Simulation summary

According to r2SCAN on r2SCAN+rVV10 geometries, the reaction Si-C + HF → Si-F + H-C of one molecule with one Si-C bond in Si46N32C26H28 model of a-SiCN:H at 21 at% H (at the bond with the lowest transition state found) (remark: barely checked against measurements; the glass is a bond-switching model; this glass's gap and easiest reactions may be those of defects; probably about 0.2 eV too low, to judge by coupled cluster on molecules) has an activation energy E_a from the lowest-energy pre-reaction state at the bond of 0.29 eV. According to rev-vdW-DF2//r2SCAN+rVV10, the reaction O-HfI3* + NH3 → O-HfI2(NH2)* + HI (co-reactant's ligand exchange; following O-H* + HfI4 → O-HfI3* + HI; the grafted Hf is bonded to one O and one OH of the surface) on alpha-cristobalite SiO2 (101) surface, single silanol coverage 4.9 /nm² (1.63 nm² cell) (remark: r2SCAN+rVV10 missed its lab check on barriers; a lower path may exist) has an activation barrier relative to the adsorbed state of 1.68 eV, a transition-state energy relative to the separated reactants of 0.56 eV, a backward barrier from the adsorbed products of 0.32 eV and an E_a,overall incl. desorption (largest energy increase from any state to a later one) of 1.89 eV. At the RPBE//r2SCAN+rVV10 level, the reaction HBpin → C6H12BO2* + H* (by C-H scission, with the H going to the surface's N; HBpin = pinacolborane) on bare TiN(100) (1.16 nm² cell) (remark: r2SCAN+rVV10 missed its lab check on barriers) shows an activation energy from the adsorbed state of 1.50 eV and a transition-state energy relative to the separated reactants of 1.68 eV. At the ωB97M-V//r2SCAN+rVV10 level, the reaction O-H* + Mo(NtBu)2(NMe2)2 → O-Mo(NtBu)2(NMe2)* + HNMe2 (first ligand exchange) on hydroxylated α-Al2O3(0001) with 15.3 bridging OH/nm² (1.37 nm² cell) (remark: r2SCAN+rVV10 missed its lab check on barriers) shows an activation barrier relative to the adsorbed state of 0.92 eV and a transition-state energy relative to the separated reactants of -0.19 eV. At the optB88-vdW//r2SCAN+rVV10 level, the reaction O-H* + SnCl4 → O-SnCl3* + HCl on amorphous HfO2 film surface with an areal OH density of 6.7/nm² (1.19 nm² cell) (remark: r2SCAN+rVV10 missed its lab check on barriers; a lower path may exist; one patch of a glass that a learned potential made; the saddle may be that of another motion) shows an activation energy from the adsorbed state of 1.36 eV and a transition-state energy relative to the separated reactants of -0.60 eV. At the r2SCAN+rVV10 level, the reaction N2H4 → NH2* + NH2* (dissociative adsorption) on adsorbate-free W(110) (1.13 nm² cell) (remark: this method missed its lab check on barriers) shows an activation barrier relative to the adsorbed state of 0.36 eV, a transition-state energy relative to the separated reactants of -1.67 eV and a backward reaction barrier of 2.66 eV. According to optB88-vdW//r2SCAN+rVV10, the reaction MoOF4 → MoOF3* + F* on hydroxylated m-ZrO2(-111) surface (4.5 bridging OH/nm²) (1.33 nm² cell) (remark: r2SCAN+rVV10 missed its lab check on barriers; includes a rearrangement of the surface) has an activation energy from the adsorbed state of 1.25 eV. At the rev-vdW-DF2 on r2SCAN+rVV10 geometries level, the reaction P-O + HF → P-F + H-O of one molecule with one P-O bond in P-doped amorphous SiO2 (PSG) with eight Si atoms for every P atom (simulation cell Si32P4O74) (at one 1.58 Å bond picked for a low transition state, with the attacked P bonded to 4 O, and the leaving O to 2 P at an angle of 132° to the bond) (remark: barely checked against measurements; the glass is a bond-switching model; other bonds change too; probably about 0.2 eV too low, to judge by coupled cluster on molecules; the highest of 3 saddles; the molecule is no longer intact at the start; the H passes by way of another atom; a higher saddle may lie on the way) shows an activation energy E_a from the lowest-energy pre-reaction state at the bond of 0.83 eV. According to optB88-vdW//r2SCAN+rVV10, the reaction SiMe2Cl2 → SiC2H6Cl* + Cl* (SiMe2Cl2 = dichlorodimethylsilane) on a-Si3N4 slab terminated by NH2 (4.3 nm⁻²) and NH (4.3 nm⁻²) (1.16 nm² cell) (remark: r2SCAN+rVV10 missed its lab check on barriers; its edge-sharing tetrahedra may be unusually reactive; one patch of a glass that a learned potential made; the slab has a lower form) has an activation energy from the adsorbed state of 0.78 eV and a transition-state energy relative to the separated reactants of 0.09 eV. According to rev-vdW-DF2//r2SCAN+rVV10, the reaction Mg(C5H5)2(g) → MgC5H5* + C5H5* (dissociative adsorption; MgC5H5 goes to the As atom and C5H5 to the Ga atom) at two bonded surface atoms (bare Ga and bare As) on GaAs(110) surface without adsorbates (1.35 nm² cell) (remark: r2SCAN+rVV10 missed its lab check on barriers; the saddle covers only part of the step) has an activation barrier relative to the adsorbed state of 0.59 eV, a transition-state energy relative to the separated reactants of -0.07 eV, a backward reaction barrier of 0.48 eV and an effective energy barrier (largest climb from any state to any later state on the path) of 0.59 eV. According to HSE06-D3(BJ)//r2SCAN+rVV10, the reaction SiH2* → SiH* + H* (decomposition of an adsorbed fragment; the group's H moves to a surface Si atom that is bonded to its site) bridging neighbouring atoms of two dimers in one row (Si and Si) on otherwise clean Si(001)-2×1, with one P atom just under the site (2.36 nm² cell) (remark: r2SCAN+rVV10 missed its lab check on barriers) has an E_a of 0.98 eV and a backward reaction barrier of 0.86 eV. According to rev-vdW-DF2//r2SCAN+rVV10, the reaction SiH4(g) + Cl* → H* + SiH3Cl(g) (exchange with a surface group; the two bonds swap partners) at a surface Ge atom next to Si on Si(001)-(2×1):Cl (2.36 nm² cell) (remark: not checked against measurements; other bonds change too) has an activation barrier relative to the adsorbed state of 1.27 eV, a transition-state energy relative to the separated reactants of 1.14 eV and a backward barrier from the adsorbed products of 1.21 eV. According to RPBE//r2SCAN+rVV10, the etch step (*Ge)2(*GeH)GeH + H2O(g) + H2O(g) → (*Ge)2GeH(OH) + *GeH2 + H2O(g) (H2O breaking the Ge-Ge dimer bond, with a second H2O as the proton's relay) on Ge(100)(2×1) with two H atoms per dimer (one on each Ge) (1.28 nm² cell) (remark: r2SCAN+rVV10 missed its lab check on barriers) has an activation barrier relative to the adsorbed reactants of 1.11 eV, a transition-state energy relative to the separated reactants of 1.12 eV, a backward barrier from the surface-bound products of 0.69 eV and an effective activation energy E_a,eff (largest rise from any state to any subsequent state, desorption included) of 1.20 eV. At the rev-vdW-DF2//r2SCAN+rVV10 level, the etch step (*Si)2(*SiF)Si• + CHF3(g) → (*Si)2(*SiF)SiF + CHF2(g) (the dangling bond taking F from CHF3) on Si(100)-(2×1) passivated with one F per dimer atom (two per dimer) (1.18 nm² cell) (remark: r2SCAN+rVV10 missed its lab check on barriers; its electronic state is in doubt; semilocal DFT tends to lower or remove radicals' barriers) shows an activation barrier relative to the adsorbed state of 0.77 eV, a transition-state energy relative to the separated reactants of 0.53 eV, a backward barrier from the adsorbed product state of 0.96 eV and an E_a,overall (largest rise from any state to a later one, incl. desorption) of 0.77 eV. At the r2SCAN on r2SCAN+rVV10 geometries level, the reaction Si-O + H2 → Si-H + H-O of one molecule with one Si-O bond in borophosphosilicate glass (BPSG) with 3 B and 2 P atoms per 14 Si atoms (Si28B6P4O75 cell) (at the bond with the lowest transition state found) (remark: barely checked against measurements; the glass is a bond-switching model; probably about 0.2 eV too low, to judge by coupled cluster on molecules; a higher saddle may lie on the way) shows an activation energy E_a from the lowest-energy pre-reaction state at the bond of 1.55 eV. According to rev-vdW-DF2//r2SCAN+rVV10, the reaction HfCp2Cl2 → HfC10H10Cl* + Cl* (HfCp2Cl2 = dichlorobis(cyclopentadienyl)hafnium) on amorphous Ta2O5 film surface with an areal OH density of 4.7/nm² (1.27 nm² cell) (remark: r2SCAN+rVV10 missed its lab check on barriers; one patch of a glass that a learned potential made; the slab has a lower form) has an activation energy from the adsorbed state of 0.73 eV and a transition-state energy relative to the separated reactants of -0.55 eV. According to r2SCAN+rVV10, the reaction Si-CH3 + HCl → Si-Cl + CH4 of one molecule with one Si-CH3 bond in porous methylated silica glass (SiCOH) containing two CH3 groups per three Si (modeled by Si27C18O45H54) (at the bond with the lowest transition state found) (remark: barely checked against measurements; the glass is a bond-switching model; probably about 0.2 eV too low, to judge by coupled cluster on molecules) has an activation energy E_a from the lowest-energy pre-reaction state at the bond of 1.84 eV. According to HSE06-D3(BJ)//r2SCAN+rVV10, the reaction N-H* + HfCl4 → N-HfCl3* + HCl on amorphous Si2N2O slab bearing NH2 (1.7 nm⁻²), OH (3.4 nm⁻²) and NH (3.4 nm⁻²) (1.18 nm² cell) (remark: r2SCAN+rVV10 missed its lab check on barriers; a lower path may exist; includes a surface proton's move; its edge-sharing tetrahedra may be unusually reactive; one patch of a glass that a learned potential made; the slab has a lower form) has an activation energy from the adsorbed state of 1.68 eV. According to ωB97M-V//r2SCAN+rVV10, the reaction Mg(C5H5)2(g) → MgC5H5* + C5H5* (dissociative adsorption; MgC5H5 goes to the In atom and C5H5 to the P atom) at two top atoms that surface each other across a trough (bare In and bare P) on InP(110) surface without adsorbates (1.47 nm² cell) (remark: r2SCAN+rVV10 missed its lab check on barriers; a lower path may exist) has a reaction barrier starting from an intermediate, E_act of 1.73 eV, a transition-state energy relative to the separated reactants of 0.47 eV, a reverse barrier relative to an intermediate state of 0.32 eV and an effective energy barrier (largest climb from any state to any later state on the path) of 1.73 eV. According to r2SCAN+rVV10, the reaction BuPO3H2* → BuPO3H2 at a full inhibitor layer of butylphosphonic acid (bound by BuPO3H2 + OH* → PC4H10O3* + H2O; 3.4 per nm²) on amorphous TiO2 film surface with an areal OH density of 4.1/nm² (1.46 nm² cell) (remark: this method missed its lab check on layers' densities and losses; from a constrained structure, not a true saddle; one patch of a glass that a learned potential made) has an E_a of 0.05 eV. According to ωB97M-V//r2SCAN+rVV10, the reaction N-H* + Hf(NMe2)4 → N-Hf(NMe2)3* + HNMe2 (Hf(NMe2)4 = tetrakis(dimethylamido)hafnium) on NH2/NH3-terminated AlN(0001), with NH2 on 3/4 and NH3 on 1/4 of the topmost Al atoms (1.00 nm² cell) (remark: r2SCAN+rVV10 missed its lab check on barriers; crowded by its periodic images; the polar slab has an unscreened field) has an activation energy from the adsorbed state of 0.71 eV and a transition-state energy relative to the separated reactants of -0.19 eV. At the ωB97M-V//r2SCAN+rVV10 level, the reaction O-H* + MoF6 → O-MoF5* + HF on amorphous WO3 with 4.1 OH per nm² (a model of tungsten's native oxide) (1.46 nm² cell) (remark: r2SCAN+rVV10 missed its lab check on barriers; one patch of a glass that a learned potential made) shows an activation energy from the adsorbed state of 0.98 eV and a transition-state energy relative to the separated reactants of 0.48 eV. According to r2SCAN+rVV10, the reaction O-H* + Zr(NMe2)4 → O-Zr(NMe2)3* + HNMe2 (first ligand exchange) on hydroxylated β-Ga2O3(010), with 5.8 terminal OH and 5.8 bridging OH per nm² (1.37 nm² cell) (remark: this method missed its lab check on barriers; a barrierless path may exist; other bonds change too) has an E_a from the start of the path of 0.18 eV, a transition-state energy relative to the separated reactants of -1.77 eV, a backward barrier from the adsorbed products of 0.91 eV and an E_a,overall incl. desorption (largest energy increase from any state to a later one) of 0.97 eV. At the RPBE//r2SCAN+rVV10 level, the reaction SiH2(g) → SiH2* (addition to dangling bonds; the Si atom bridges the two sites) at two neighbouring atoms of a step's edge (bare C and bare C) on otherwise H-covered 4H-SiC(0001) with bilayer steps (2.62 nm² cell) (remark: r2SCAN+rVV10 missed its lab check on barriers; a lower path may exist; a spin crossing wasn't calculated) shows an activation barrier relative to the adsorbed state of 0.00 eV and a backward reaction barrier of 0.47 eV. According to rev-vdW-DF2//r2SCAN+rVV10, the reaction GaCH3(g) + NH2* → NH(GaH(CH3))* (insertion in a surface bond) at a surface Ga atom on H-terminated GaN(0001) apart from the reaction site (H on three top atoms in four, a neighbouring Ga bears H, 1.05 nm² cell) (remark: not checked against measurements; a higher saddle may lie on the way; the surface rearranged as it relaxed) has an activation barrier relative to the adsorbed state of 2.33 eV, a transition-state energy relative to the separated reactants of -0.29 eV and a backward reaction barrier of 1.43 eV. According to RPBE//r2SCAN+rVV10, the etch step *PtCl2 + *Cl → PtCl3(g) (the Pt is an adatom, and takes Cl from the terrace) on Pt(111) with a terrace Cl coverage of 3.7 nm⁻² (1.07 nm² cell) (remark: not checked against measurements; its electronic state is in doubt) has an E_a of 0.41 eV and a backward barrier from the adsorbed product state of 0.85 eV. According to rev-vdW-DF2//r2SCAN+rVV10, the reaction O-H* + TiCl4 → O-TiCl3* + HCl on Cu2O(100) with 5.6 bridging OH per nm² (a model of copper's native oxide) (1.43 nm² cell) (remark: r2SCAN+rVV10 missed its lab check on barriers; includes a rearrangement of the surface) has an activation energy from the adsorbed state of 0.52 eV. At the r2SCAN+rVV10 level, the reaction Si-C + H2 → Si-H + H-C of one molecule with one Si-C bond in Si36N22C28H54 model of a-SiCN:H at 39 at% H (at the bond with the lowest transition state found) (remark: barely checked against measurements; the glass is a bond-switching model; probably about 0.2 eV too low, to judge by coupled cluster on molecules) shows an activation energy E_a from the lowest-energy pre-reaction state at the bond of 1.86 eV. At the rev-vdW-DF2//r2SCAN+rVV10 level, the reaction C4H10O3P* → C4H10O2P* + O* at a full inhibitor layer of butylphosphonic acid (bound by BuPO3H2 → PC4H10O3* + ½ H2; 5.4 per nm²) on bare copper(111) (1.48 nm² cell) (remark: r2SCAN+rVV10 missed its lab check on layers' densities and losses; other bonds change too) shows an E_a of 2.26 eV. At the RPBE//r2SCAN+rVV10 level, the reaction Ta(NMe2)5 → TaC8H23N4* + C2H6N* + H* (in which further bonds part too; Ta(NMe2)5 = pentakis(dimethylamido)tantalum) on bare molybdenum(110) (1.12 nm² cell) (remark: r2SCAN+rVV10 missed its lab check on barriers; a lower path may exist; other bonds change too; the adsorbed molecule has a nearly broken bond) shows an activation energy from the adsorbed state of 0.38 eV.